DFT results

[hybrid DFT (HSE06)] Zn6SnO8 (space group Fm-3m, cubic) (remark: doubtful: two programs disagree under PBEsol): calculated band gap = 2.81 eV
[r²SCAN+rVV10] Ti5C4O (space group Immm), (001) surface, 15.2 Å film: density of states within about 0.2 eV of the Fermi level = 0.258 states/eV per atom
[DFT (r2SCAN)] thortveitite-type Sc2Si2O7, point defect Fe_Sc, 1 out of 8: net spin moment of the cell = 5 μB, largest spin moment on one atom = 4.117 μB
[TASK] wadsleyite (Mg2SiO4) (space group Imma), Nb substituting for Si, 1 in 4: net spin moment of the cell = 0.998 μB, largest spin moment on one atom = 0.770 μB
[DFT (PBEsol)] V10Mo (space group C2/m): volume = 13.1 Å³ per atom
[r²SCAN+rVV10] CsCaP (space group P4/nmm, tetragonal), point defect Sc_Ca, 1 out of 8: substitution energy = 0.66 eV
[hybrid DFT (HSE06)] MnCoNi2 (space group I4/mmm, tetragonal): density of states within about 0.2 eV of the Fermi level = 0.387 states/eV per atom, spin polarisation near the Fermi level = -47.31 %, largest spin moment on one atom = 3.730 μB
[hybrid DFT (HSE06)] PtPdIn (space group C2/m, monoclinic), (010) surface, 6.2-Å-thick slab: calculated band gap = 0.00 eV